{"compound": "hydroxylated α-cristobalite SiO2(101) surface with a single-silanol density of 4.9 OH/nm²", "system": "etch step (*O)2(*S)SiF + H(g) → (*O)(*S)SiF• + *OH (H• breaking the Si-O back bond, from the O side; S in place of one of the site's O neighbours), 1.63 nm² cell", "method": "r2SCAN+rVV10", "r(O-H) at the TS, bond formed [Å]": 1.20, "r(Si-O) at the TS, bond broken [Å]": 1.77, "lower limit of the imaginary vibrational frequency at the transition state [cm-1]": 1263}
{"compound": "bare Mo(110) slab", "system": "reaction Si(OH)(OtBu)3 → C12H27O4Si* + H* (by O-H scission; Si(OH)(OtBu)3 = tris(tert-butoxy)(hydroxy)silane), 1.12 nm² cell", "method": "r2SCAN+rVV10", "remark": "crowded by its periodic images", "dTS(O–H) of the bond cleaved in the reaction [Å]": 1.16, "TS imaginary frequency (lower bound) [cm-1]": 1053}